Calculated properties

Q: What does transition-state theory on HSE06-D3(BJ)//r2SCAN+rVV10 give for the reaction O-Ru(C5H5)* + H2O → O-Ru(OH)* + CpH (co-reactant's ligand exchange; following O-H* + RuCp2 → O-Ru(C5H5)* + CpH; the grafted Ru is bonded to one O and one OH of the surface) on α-cristobalite SiO2(101) with 4.9 single silanols per nm² (1.63 nm² cell) (remark: r2SCAN+rVV10 missed its lab check on barriers; a lower path may exist; a spin crossing wasn't calculated; the products lie above the transition state)?
A: The log10 of the surface reaction rate constant in s⁻¹, starting from the adsorbed state, at 400 °C is 0.9.

Task: estimate the transition-state theory on HSE06-D3(BJ)//r2SCAN+rVV10 with a ωB97M-V cluster correction result for the reaction SiHCl3(g) → SiCl3* + H* (dissociative adsorption) at the two atoms of one dimer (bare Si and bare Si) on otherwise Cl-terminated Si(001)-(2×1) (A_cell = 2.36 nm²) (remark: r2SCAN+rVV10 missed its lab check on barriers).
Answer: base-10 logarithm of the forward reaction rate constant (s⁻¹) from the adsorbed complex at 800 °C 8.0 and base-10 logarithm of the forward reaction rate constant (s⁻¹) from the adsorbed complex at 1000 °C 8.6

Task: estimate the transition-state theory on r2SCAN+rVV10 result for the reaction CH3* + H* → CH4(g) (recombinative desorption) at the two atoms of one dimer (Si-CH3 and Ge-H) on otherwise H-terminated Si(001)-(2×1) (in-plane supercell area 2.36 nm²) (remark: this method missed its lab check on barriers; a higher saddle may lie on the way; other bonds change too; the surface rearranged as it relaxed).
Answer: base-10 logarithm of the barrier-crossing rate constant in s⁻¹ at 400 °C -5.3, base-10 logarithm of the barrier-crossing rate constant in s⁻¹ at 600 °C -1.0, base-10 logarithm of the barrier-crossing rate constant in s⁻¹ at 800 °C 1.7 and base-10 logarithm of the barrier-crossing rate constant in s⁻¹ at 1000 °C 3.6